Calculated properties

We ran r2SCAN on Cs2VF4 (I4/mmm) (remark: not the ground state) and found that its atomic volume is 19 Å³ per atom.

When CsSnBi (P63mc) is calculated with PBEsol, the atomic volume is 42 Å³ per atom.